Simulation summary

When the isolated neutral Ru–Sn diatomic system (lowest electronic state found, head-on collision, by centre-of-mass energy) is calculated with scalar-relativistic ωB97M-V (remark: not checked against measurements), the distance of closest approach at 1000 eV is 0.705 Å and the distance of closest approach at 3000 eV is 0.508 Å.